monoclinic Hg1 Pu1 Se4 Tl2 (P2/m) was studied in r2SCAN+rVV10, where its net magnetic moment equals 0.00 μB per atom.

Within r2SCAN, orthorhombic Np3 S5 (Pnma) is found to have a net magnetic moment of 1.38 μB per atom.

monoclinic Co1 Se2 Te1 (P2_1/m) was studied in r2SCAN+rVV10, where its net magnetic moment equals 0.00 μB per atom.

monoclinic Na3 Pu1 Sc2 Se6 (C2/m) was studied in r2SCAN, where its net magnetic moment equals 0.42 μB per atom.

Within r2SCAN, Tl2Gd3Cu5S8 (Cm) is found to have a net magnetic moment of 0.00 μB per atom.

Within r2SCAN, pentlandite-type Co8PdS8 is found to have a net magnetic moment of 0.00 μB per atom.

trigonal Ag2 Br9 Cs3 Pu1 (P-3m1) was studied in r2SCAN+rVV10, where its net magnetic moment equals 0.00 μB per atom.

monoclinic Al1 Ca2 O6 Ti1 (C2/m) was studied in r2SCAN, where its net magnetic moment equals 0.10 μB per atom.

monoclinic F6 Mg1 Mn1 Na2 (P2_1/c) was studied in r2SCAN+U, where its net magnetic moment equals 0.50 μB per atom.

cubic Al1 Co1 Hf1 Zn1 (F-43m) was studied in r2SCAN, where its net magnetic moment equals 0.00 μB per atom.

monoclinic Hf2 Se6 V1 (C2/m) was studied in r2SCAN+rVV10, where its net magnetic moment equals 0.13 μB per atom.

Within r2SCAN, tetragonal Ni1 Rh4 V4 (I4/mmm) is found to have a net magnetic moment of 0.00 μB per atom.